When an F atom (bonded to W; F-W 1.84 Å; one of 2 alike) of intact adsorbed WF6 on pristine tungsten (110) substrate (at a coverage of 0.88/nm²) is calculated with RPBE ΔSCF on r2SCAN+rVV10 geometries (remark: not checked against measurements; at best metastable, as a reacted form is lower), the ΔBE(F 1s) vs. F bonded to W in WF6(g) (adsorbate-free surface work function Φ added) is -3.72 eV.
We ran HSE06 on r2SCAN geometries on an O atom (bonded to 2 Ga and 1 Zn; 3.62 Å from the defect) at an O vacancy (charge 0; the missing O was bonded to 3 Ga; nearest metals Ga at 1.6 Å, Ga at 1.7 Å, Ga at 2.4 Å, Zn at 3.0 Å and Zn at 3.4 Å) in a-Ga-Zn-O (cation ratio Ga:Zn = 1:1) (remark: such values missed their lab check; a learned potential made the glass) and found that its ¹⁷O QCC (C_Q) is -3.40 MHz.
When the C–Li complex (C_N–Li_Al) in 2H-aluminum nitride (charge -1, atom: Li with 3 N at 1.94 to 1.95 Å and 1 C at 2.49 Å, part of the defect) is calculated with r2SCAN ΔSCF (remark: such values missed their lab check, which had only other elements), the Li 1s BE shift referenced to the lithium-on-aluminum defect with charge -2 is 1.01 eV, the Li 1s initial-state CLS vs. Li_Al (q = -2) is 1.08 eV and the core-hole screening contribution to the Li 1s binding-energy shift with respect to substitutional Li_Al with charge -2 is -0.07 eV.
We ran PBEsol on monoclinic P21/c HfO2 co-doped with Ca (6.25%) and Ta (12.5%) on the cation sublattice (cell and ions relaxed to zero stress, single Hf26Ta4Ca2O64 SQS cell) (remark: not checked against measurements) and found that its smallest of the three pseudocubic lattice parameters is 5.102 angstrom, its intermediate pseudocubic lattice parameter is 5.175 angstrom and its longest edge of the pseudocubic cell is 5.268 angstrom.
We ran ωB97M-V/C-PCM//B3LYP-D4 with no outer waters and a literature proton hydration energy on the solution-phase equilibrium [Au(C2O4)(H2O)2]⁺ ⇄ [Au(C2O4)(OH)(H2O)] + H⁺ (solvent: water) (ligand, in any protonation state: oxalate) (remark: the same calculation in ωB97M-V/SMD missed its lab check) and found that its −log₁₀ Ka (T = 25 °C) is -15.0.
We ran r²SCAN on Ru (Fm-3m) (in compression along [111], other stresses relaxed) and found that its lateral strain ε_lat parallel to [1-10] at 0.8% axial shortening is 0.2 %, its lateral strain ε_lat parallel to [1-10] at 2% axial shortening is 0.4 % and its lateral strain ε_lat parallel to [1-10] at 4% axial shortening is 0.9 %.
We ran r2SCAN+rVV10//rev-vdW-DF2 on the splitting of surface-bound AlH2(N(CH3)2) into surface-bound AlH2 and N(CH3)2 fragments on the Al-terminated (100) face of NiAl (remark: this method puts whole depositions too far uphill) and found that its ΔE of reaction with adsorbates at infinite separation is 0.18 eV.
When an F atom (bonded to Ta, and to Hf of the surface; F-Ta 2.19 Å, F-surface Hf 2.10 Å) of intact adsorbed TaF5 on HfO2(-111) (monoclinic, hydroxylated, 2.3 terminal OH nm⁻² + 2.3 bridging OH nm⁻²) (at a coverage of 0.76/nm²) is calculated with PBEsol ΔSCF on r2SCAN+rVV10 geometries (remark: its lab check passed, but had no case like this; partly dissociated, with a bond stretched by over 18%; a bond of the surface opens), the F 1s BE (vs. E_vac of the adsorbate-free surface, one-point calibration to experiment) is 690.03 eV.
When the etch step *TiCl + HCl(g) → *TiCl-Cl + H (on 1 O) (HCl splitting its H-Cl bond; once the site has reacted with 1 HCl) on pristine anatase TiO2(001) (1.28 nm² slab cell) is calculated with r2SCAN+rVV10 (remark: not checked against measurements; the surface is metastable, as it has a lower form), the ΔE_ads before reaction (negative if bound) is -0.38 eV.
We ran r²SCAN on an O atom (bonded to 2 In and 2 Zn; 3.02 Å from the defect) at an O vacancy (charge 0; the missing O was bonded to 1 Ga and 3 Zn; nearest metals Zn at 1.2 Å, Ga at 1.9 Å, Zn at 2.3 Å, Zn at 2.6 Å and Zn at 3.6 Å) in a-In–Ga–Zn–O with cation ratio In:Ga:Zn = 2:1:2 (remark: such values missed their lab check; a learned potential made the glass) and found that its ¹⁷O QCC (C_Q) is 3.59 MHz and its quadrupolar asymmetry is 0.60.
We ran r2SCAN-D4/SMD//B3LYP-D4 on hydrolytic cleavage of the gallium–arsenic bond of the GaAs model compound Ga(OH)2(H2O)-AsH2 by H2O in an aqueous medium (model with 3 extra explicit waters, bond hydrolysis in pure water) (remark: this method missed its lab check; the metal has fewer neighbors than in many solids, so may react far more easily than its film; the metal may hold too few waters; ωB97M-V's barriers on metals are below measured ones) and found that its ΔG‡ at 25 °C (maximum rise in G from the reactants or any prior minimum) is 63.6 kJ mol⁻¹ and its per-bond log10 TST rate (rate in s⁻¹) in water alone at T = 25 °C is 1.7.
We ran HISS on interstitial chlorine near the Si4O5N2/Si(001) heterointerface (interface 2, 0.1 Å on the Si side, 1 Si coordination for charge +1, 1 Si coordination for charge -1, EF = EV of Si, μ referenced to Cl2 molecules) (remark: one site in one model; includes a wider rearrangement of the stack; the defect moves or rebonds away from this site; not converged with the cell's size; not checked against measurements) and found that its defect formation energy in charge state -1 is 1.34 eV.
We ran PBEsol on r2SCAN+rVV10 geometries on the Ca5Hf4O13 member of the Ruddlesden-Popper homologous series (Cmc21 symmetry, no applied stress, a ≤ b in the frame of the ideal RP cell) (remark: not checked against measurements) and found that its site-averaged aa component of the O Born effective charge tensor is -2.64 e, its site-averaged b-axis Born effective charge of oxygen is -2.64 e and its mean cc component of the Born effective charge tensor of O is -2.57 e.
We ran r²SCAN on a Ga atom (bonded to 5 O at 1.85 to 2.29 Å) in a-Ga-Zn-O (cation ratio Ga:Zn = 1:5) (defect-free quenched configuration #6) (remark: such values missed their lab check; a learned potential made the glass) and found that its nuclear quadrupole coupling constant C_Q of ⁷¹Ga is -13.5 MHz and its quadrupolar asymmetry is 0.88.
We ran HSE06 on a regular Si-Si bond with added 2 Cl near the interface of SiO2 on Si(001) (model 2) (1.9 Å into the Si from interface 1) (remark: one site in one model; the defect moves or rebonds away from this site; its rebonding leaves an atom further out short of a bond; this method missed its lab check) and found that its isotropic part of the 29Si hyperfine tensor at the atom with the largest spin, charge state +1 is -148.7 MHz.
We ran LAK on r2SCAN geometries on an O atom (bonded to 1 In and 3 Zn; 2.78 Å from the defect) at interstitial H (charge -1; as H on metal; nearest metals In at 1.8 Å, Zn at 1.9 Å, Zn at 2.1 Å, In at 2.9 Å and In at 2.9 Å) in a-In-Zn-O (cation ratio In:Zn = 1:2) (remark: such values missed their lab check; a learned potential made the glass; usually not the lowest form at this charge) and found that its ¹⁷O QCC (C_Q) is 4.26 MHz.